compound  symmetry  case  theory  remark  result
B-Ta2O5  C2/c, No. 15  Ta-site Re  r²SCAN  the spin is unsure  on-site magnetic moment of Re in the +1 charge state, integrated over the PAW sphere 0.74 μB; on-site magnetic moment of Re in the 0 charge state, integrated over the PAW sphere 1.50 μB; on-site magnetic moment of Re in the -1 charge state, integrated over the PAW sphere 2.29 μB; on-site magnetic moment of Re in the -2 charge state, integrated over the PAW sphere 1.65 μB; on-site magnetic moment of Re in the -3 charge state, integrated over the PAW sphere 0.93 μB
Nb  Im-3m, No. 229  freestanding (110) thin film (t = 2.35 nm), 10 ML thick  r²SCAN  this method missed its lab check on elements' work functions  Φ 4.57 eV
gas-phase reaction [Hf(NMe2)4]2 → 2 Hf(NMe2)4  -  -  ωB97M(2)//PBE0-D3(BJ)  not checked against measurements  ΔH_diss(298 K) 80.8 kJ mol⁻¹
cation-deficient wurtzite AlN with 6.25% of cation sites vacant to compensate Hf on 18.8% of cation sites  -  unstressed, one Al36Hf9N48 SQS, +P to −P along the lowest unconstrained path located, 48 f.u. switched  HSE06 on r2SCAN+rVV10 geometries  not checked against measurements  polarization switching barrier 49.6 meV per formula unit
Si3N4  -  recoiling Si atom, β-Si3N4 structure, bonded to 4 N, 182-atom cell at 0 K, kicked along [0.18 -0.36 0.18 -1], 49° from pointing at a bonded neighbour, on a line that passes 0.8 Å from the Si atom 4.1 Å ahead, one trajectory after a recoil of 67.5 eV  r2SCAN molecular dynamics  -  PKA displacement at t = 3.67 fs 0.77 angstrom; PKA displacement at t = 5.3 fs 1.09 angstrom; PKA displacement at t = 7.56 fs 1.53 angstrom; PKA displacement at t = 11.1 fs 2.19 angstrom; PKA displacement at t = 16.17 fs 3.00 angstrom; PKA displacement at t = 24.57 fs 3.54 angstrom
the gas-phase dissociative electron attachment e⁻ + C2H5F → CH3CHF⁻ + H  -  parent molecule: fluoroethane  ωB97M-V//ωB97X-D3(BJ)  not checked against measurements  thermochemical threshold Eth(0 K) 4.09 eV
free pair of neutral carbon and argon atoms  -  lowest-lying state found, measured from the free-atom dissociation limit  scalar-relativistic Hartree-Fock  not checked against measurements  interaction energy at a separation of 0.8 Å 76.78 eV; interaction energy at a separation of 0.9 Å 46.53 eV; interaction energy at a separation of 1 Å 28.56 eV; interaction energy at a separation of 1.1 Å 17.96 eV; interaction energy at a separation of 1.2 Å 11.67 eV; interaction energy at a separation of 1.3 Å 7.880 eV
wurtzite-type AlN with scandium substituted on 8.33% of the cation sites  -  (0001) film, equibiaxial strain +2%, one SQS realization (Al44Sc4N48), lowest unconstrained path found for polarization switching in 48 f.u.  HSE06 on r2SCAN+rVV10 geometries  -  calculated band gap (at the transition state) 4.67 eV
H atom elimination from IrHCl upon gas-phase electron capture to leave the IrCl⁻ anion  -  -  PBE0-D3(BJ)//ωB97X-D3(BJ)  not checked against measurements; a ground state's spin is unsure  thermochemical threshold Eth(0 K) 1.01 eV
InGaZnO4 in the amorphous phase  -  O atom (neighbours Zn at 1.97 Å (which has 5 O), In at 2.17 Å (4 O), In at 2.17 Å (5 O), In at 2.21 Å (5 O); 3.07 Å from the defect) at an O vacancy (charge +1; the missing O was bonded to 2 In, 1 Ga and 1 Zn; nearest metals In at 2.1 Å, In at 2.2 Å, Ga at 2.4 Å, Zn at 2.5 Å and In at 3.2 Å)  LAK on r2SCAN geometries  not checked against measurements; a learned potential made the glass; this form is never the stable one in HSE06  A_iso(¹⁷O) -81.0 MHz; smallest-magnitude principal component of the oxygen-17 hyperfine interaction -68.0 MHz; intermediate-magnitude ¹⁷O A-tensor principal component -68.0 MHz; largest-magnitude ¹⁷O A-tensor principal component -108 MHz
gas-phase ligand exchange CoCp2 + AlCl3 → CoCpCl + AlCpCl2  -  -  PBE0-D3(BJ)//ωB97X-D3(BJ)  not checked against measurements  enthalpy of reaction at 298 K 39.3 kJ mol⁻¹
bixbyite In2O3  -  In-site Co, charge +1, spin 1/2, on the In site with 6 O at a mean 2.18 Å, about S6 symmetry, nucleus: In with 6 O at 2.11 to 2.22 Å, 3.82 Å from the atom with the most spin, mean of 6 alike  r2SCAN on HSE06 geometries  the isotropic part lacks core polarization  isotropic part of the ¹¹⁵In hyperfine interaction 17.0 MHz; ¹¹⁵In dipolar hyperfine coupling T (A∥ = A_iso + 2T) 1.04 MHz
gas-phase reaction Bi(OMe)3 → BiH(OMe)2 + HCHO  -  -  transition-state theory on r2SCAN-D4//PBE0-D3(BJ)  not checked against measurements  log10 of the high-pressure-limit rate constant in s⁻¹ at 200 °C -3.7; log10 of the high-pressure-limit rate constant in s⁻¹ at 300 °C -0.7; log10 of the high-pressure-limit rate constant in s⁻¹ at 400 °C 1.4
amorphous Al2O3 surface with an OH density of 7.2 nm⁻²  -  reaction MoCl5 → MoCl4* + Cl* at a full inhibitor layer of benzotriazole (bound by benzotriazole + OH* → C6H4N3* + H2O; 3.6 per nm²), less one molecule per cell,, surface cell area 1.11 nm²  optB88-vdW//r2SCAN+rVV10  not checked against measurements; a product has no bond to the surface, and might desorb; one patch of a glass that a learned potential made; other bonds change too; the slab has a lower form  reaction energy with the products still adsorbed, referenced to the separated reactants -2.10 eV
gas-phase dissociative ionization e⁻ + GeMe2(NH2) → GeMe(NH2) + CH3⁺ + 2 e⁻  -  -  PBE0-D3(BJ)//ωB97X-D3(BJ)  not checked against measurements  thermochemical threshold Eth(0 K) 11.54 eV
the aqueous equilibrium [Co(C2H8N2)(H2O)4]²⁺ + C2H8N2 ⇌ [Co(C2H8N2)2(H2O)2]²⁺ + 2 H2O  -  ligand, in any protonation state: ethylenediamine  ωB97M-V/C-PCM//B3LYP-D4 with no outer waters  the same calculation in ωB97M-V/SMD missed its lab check  decadic logarithm of the complexation constant at 25 °C 11.7
amorphous In-Ga-Zn oxide (In:Ga:Zn = 5:1:3)  -  O atom (bonded to 2 In and 2 Zn; 2.55 Å from the defect) at interstitial H (charge -1; as H on metal; nearest metals In at 1.8 Å, Zn at 1.9 Å, In at 2.7 Å, Zn at 2.8 Å and Zn at 3.6 Å)  LAK on r2SCAN geometries  such values missed their lab check; a learned potential made the glass; usually not the lowest form at this charge  ¹⁷O quadrupole coupling C_Q (eQV_zz/h) 0.86 MHz
layer of atomic O on the Al/Rh-terminated RhAl(110) surface  -  θ_O = 10.6 atoms/nm²  r2SCAN+rVV10 on rescaled rev-vdW-DF2 geometries  the same calculation in rev-vdW-DF2 missed its lab check on pure metals; the layer reconstructs the surface, and other reconstructions may be lower  mean adsorption energy per O atom (O taken from gaseous H2O minus H2, negative if exothermic) -0.64 eV
gas-phase dissociative ionization e⁻ + GaMe(OMe) → Ga(OMe)⁺ + CH3 + 2 e⁻  -  -  B2GP-PLYP-D3(BJ)//ωB97X-D3(BJ)  not checked against measurements  thermochemical threshold Eth(0 K) 9.93 eV
α-cristobalite SiO2(101) at a single-silanol coverage of 4.9 groups/nm²  -  etch step (*O)3GeF + HF(g) + H2O(g) → (*O)2GeF2 + *OH + H2O(g) (HF breaking the Ge-O back bond, with H2O as the proton's relay; Ge in place of the reacting Si atom), cell area 1.63 nm²  HSE06-D3(BJ)//r2SCAN+rVV10  not checked against measurements  ΔE_ads of the co-adsorbed reactant pair (negative if favorable) -1.32 eV; energy of the separated products relative to the separated reactants for the best site found -0.19 eV; E(adsorbed products) − E(separated reactants) -0.40 eV
gas-phase dissociative electron attachment e⁻ + SiH3(iBu) → SiH2(iBu)⁻ + H  -  -  CCSD(T)//ωB97X-D3(BJ)  not checked against measurements  thermochemical threshold Eth(0 K) 2.65 eV
gas-phase dissociative electron attachment e⁻ + Ga(tBu) → Ga + tBu⁻  -  -  B2GP-PLYP-D3(BJ)//ωB97X-D3(BJ)  not checked against measurements  thermochemical threshold Eth(0 K) 2.35 eV
a 3-atom Pd cluster on monolayer h-BN  -  lowest form found, unreacted with the surface  rev-vdW-DF2  the same calculation in r2SCAN+rVV10 missed its lab check  per-atom dissociation energy of the supported cluster into isolated adatoms 0.57 eV; excess energy per atom relative to the bulk metal 2.33 eV; energy released per atom on forming the adsorbed cluster from free gas-phase atoms (positive if exothermic) 1.69 eV
one cobalt atom on free-standing graphene with a six-atom hole (one ring) whose 6 rim atoms each carry one hydrogen atom  -  -  r2SCAN+rVV10  this method missed its lab check  depth of the deepest binding site below the free-atom energy (positive if bound) 1.29 eV; energy at the penetration transition state, referenced to the free atom -0.29 eV; formation energy at the most stable site, referenced to bulk Co 3.60 eV; transition-state energy of through-layer migration, bulk cobalt as reference 4.61 eV; relative energy of the deepest site (zero: adatom on pristine sheet) -0.47 eV; energy at the through-sheet saddle point with respect to an adatom on the defect-free sheet 0.54 eV
near-interface trivalent silicon (two Si back bonds, one O back bond), SiO2 on Si(001)  -  1.2 Å into the Si from interface 1, total charge 0, reaction: Si• + H2O → Si-OH + H  r2SCAN+rVV10  one path at one site in one model; the released atom ends up bonded, not free; an end point may not be fully relaxed; not checked against measurements  ΔEFS vs. DB⁰ + H2O(g) -1.24 eV
non-polar orthorhombic (Pbcn) HfO2 with Te on 3.12% of the cation sites  -  stress-free, one quasi-random Hf31TeO64 cell  r2SCAN+rVV10  -  cell volume per cation 36.57 Å3
2H-phase WS2 (P63/mmc) with 6.25% substitution of Br for S (dopant density 2.3×10²¹ cm⁻³)  -  bulk layered structure, periodically repeated neutral impurities, r2SCAN+rVV10 lattice of the pure host, spin-orbit coupling not included  LAK on r2SCAN+rVV10 geometries  not checked against measurements; the sampled k-points may miss some valleys  EF − EC (undoped host with the same number of electrons in jellium) 0.267 eV
the gas-phase ion-pair formation e⁻ + Zr(OtBu)4 → Zr(OtBu)3⁺ + OtBu⁻ + e⁻  -  -  B2GP-PLYP-D3(BJ)//ωB97X-D3(BJ)  not checked against measurements  thermochemical threshold Eth(0 K) 8.80 eV
O3 adsorbed on bare TiN(111), ending in Ti  -  coverage 1.08 per nm², reacted: split into 3 × O (on Ti), 2 O-O bonds opened  rev-vdW-DF2  the same calculation in r2SCAN+rVV10 missed its lab check  reactive adsorption energy E_ads vs. gas-phase adsorbate (more negative = stronger binding) -18.21 eV
one Ag atom on a perfect, vacancy-free 1T-HfSe2 ML sheet (freestanding)  -  -  rev-vdW-DF2 on r2SCAN+rVV10 geometries  the same calculation in r2SCAN+rVV10 missed its lab check; may not be converged  energy at the penetration transition state, referenced to the free atom 0.83 eV
bare Ir(111) slab  -  reaction Ru(tmm)(CO)3 → Ru(tmm)(CO)2* + CO* (Ru(tmm)(CO)3 = tricarbonyl(trimethylenemethane)ruthenium), surface cell area 1.02 nm²  optB88-vdW//r2SCAN+rVV10  r2SCAN+rVV10 missed its lab check on barriers  transition-state energy relative to the separated reactants -2.46 eV
NH3-assisted Ti-O hydrolysis step in aqueous etching of TiO2 (modeled by the Ti(OH)3-OTi(OH)3 cluster)  -  3 extra explicit H2O, [etchant] = 1 M, hydrolysis pathway  LC-ωPBE-D3(BJ)/SMD//B3LYP-D4  this method missed its lab check; the metal has fewer neighbors than in many solids, so may react far more easily than its film; the metal may hold too few waters; ωB97M-V's barriers on metals are below measured ones; forms with a further bridge, which can be much lower, were left out  effective activation Gibbs energy at 25 °C (maximum rise above the lowest preceding minimum, reactants included) 41.4 kJ mol⁻¹; lg(k/s⁻¹) per bond from Eyring theory at 25 °C and c(etchant) = 1 mol/L 5.5